According to DFT (r2SCAN), rubidium perrhenate (RbReO$_4$) (#88) has a density of 4.95 g/cm³, an energy above competing phases of -184 meV/atom and a cohesive energy of 5.33 eV/atom. Measurements on RbReO4 (I41/a) find a density of 4.99 g/cm³ (H0_4).
According to r²SCAN+rVV10, La$_2$InBi$_4$ (#115) has a formation energy of -0.8 eV/atom.
According to DFT (r2SCAN), CsIr$_2$As$_2$ (#139) has a density of 9.19 g/cm³, an energy above competing phases of -115 meV/atom, a cohesive energy of 4.70 eV/atom and a states at Fermi level of 0.25 per eV per atom.
At the TASK level, MgZnNBr (I212121) shows a calculated band gap of 3.9 eV.
At the hybrid DFT (HSE06) level, MgAl$_2$Se$_4$ (#166) shows a calculated band gap of 2.0 eV.
According to r²SCAN+rVV10, FeAuSe$_2$ (#122) has a density of 7.37 g/cm³, an energy above competing phases of 113 meV/atom and a cohesive energy of 3.68 eV/atom.
At the DFT (r2SCAN) level, YCuPb (#186) shows a magnetic moment of 0.0 μB/atom.
At the phonons alone in PBEsol, at 300 K, with spin-orbit coupling level, BaPtC$_3$ (#191) shows a phonon-limited resistivity at 300 K, with spin-orbit coupling of 9.60 μΩ cm and a mean free path of electrons at 300 K, with spin-orbit coupling of 23.7 nm.